Simulation summary

HSE06 on r2SCAN+rVV10 geometries gives a free-standing (100) film of 6 cation layers cut from antipolar orthorhombic (Pbca) HfO2 (indexed on a 10.0 × 5.2 × 5.0 Å cell, with 2 HCl taken up on each face per 26 Å² cell) (remark: not checked against measurements; the bare film is only metastable) an adsorption energy per HCl relative to the bare film (negative if favorable) of -1.687 eV.

PBEsol on r2SCAN+rVV10 geometries predicts that a free-standing (001) film of 8 cation layers cut from polar orthorhombic (Pca21) Hf0.5Zr0.5O2 (polar axis c, Hf and Zr in alternate planes, 1×2 cell, with 1 × (O²⁻ added on the positive face and O²⁻ taken off on the negative face) per 53 Å² cell) (remark: not checked against measurements; rough, as the bare film leaves this phase) has an energy change relative to the bare film per pair of surface charges added (negative = favorable) of 2.897 eV.

one-shot HSE06 on r2SCAN+rVV10 orbitals and geometries gives a free-standing (011) slab of polar orthorhombic (Pca21) ZrO<sub>2</sub> with 8 cation layers (1×2 slab, polar c axis, OH⁻ and H⁺ adsorbed on the positive and negative faces respectively, 3 of each per 76 Å² cell) (remark: not checked against measurements; includes the effect of the field from its faces' net charge; the bare film is only metastable; it may have no barrier to the lower form; only metastable) a reaction energy ΔE per +/− charge pair deposited on the surfaces of the adsorbate-free slab, with H<sub>2</sub>O as reactant (negative if downhill) of -2.126 eV.